[LAK ΔSCF on r2SCAN geometries] a-InGaZnO₄ model prepared by cooling at 270 K/ps, In atom (with a share of the trapped electrons; neighbours O at 2.22, 2.32 and 2.52 Å; nearest metal Zn at 3.06 Å; 3.89 Å from the defect) at interstitial H (charge -1; as a hydroxyl; nearest metals Zn at 2.4 Å, Ga at 2.4 Å, Ga at 2.8 Å, Ga at 3.4 Å and Ga at 3.6 Å) (remark: not checked against measurements; a learned potential made the glass; metals trap two of the electrons, and in HSE06 such forms are almost never as stable as charge +1; includes a lasting rearrangement of the glass; without the cell's charged background, about 0.2 eV higher per unit of positive charge): In 3d core-level shift (CLS) from the mean In binding energy in the pristine film = -0.16 eV
[r2SCAN ΔSCF] amorphous In-Ga-Zn-O (In:Ga:Zn = 3:1:2), In atom (with a share of the trapped electrons; neighbours O at 2.00, 2.25 and 2.39 Å; nearest metal In at 2.85 Å; 1.54 Å from the defect) at an O vacancy (charge 0; the missing O was bonded to 2 In, 1 Ga and 1 Zn; nearest metals In at 1.5 Å, In at 1.7 Å, Ga at 2.3 Å, Zn at 2.9 Å and Ga at 3.4 Å) (remark: not checked against measurements; a learned potential made the glass; includes a lasting rearrangement of the glass): In 3d core-level shift (CLS) from the mean In binding energy in the pristine film = -0.22 eV
[LAK ΔSCF on r2SCAN geometries] amorphous In-Ga-Zn-O (In:Ga:Zn = 10:1:1), In atom (neighbours O at 2.06, 2.12, 2.21, 2.24, 2.24 and 2.63 Å; nearest metal In at 3.23 Å; 2.68 Å from the defect) at interstitial H (charge +1; as a hydroxyl; nearest metals In at 2.7 Å, In at 2.7 Å, In at 2.8 Å, In at 2.8 Å and In at 2.9 Å) (remark: not checked against measurements; a learned potential made the glass; without the cell's charged background, about 0.2 eV higher per unit of positive charge): In 3d core-level shift (CLS) from the mean In binding energy in the pristine film = 0.40 eV
[r2SCAN ΔSCF] amorphous In-Ga-Zn-O (In:Ga:Zn = 3:1:1), In atom (with a share of the trapped electrons; neighbours O at 2.12, 2.12, 2.32 and 2.50 Å; nearest metal Ga at 2.71 Å; 1.69 Å from the defect) at an O vacancy (charge 0; the missing O was bonded to 3 In and 1 Ga; nearest metals In at 1.7 Å, Ga at 1.7 Å, In at 2.6 Å, In at 2.8 Å and In at 3.5 Å) (remark: not checked against measurements; a learned potential made the glass): In 3d core-level shift (CLS) from the mean In binding energy in the pristine film = -0.25 eV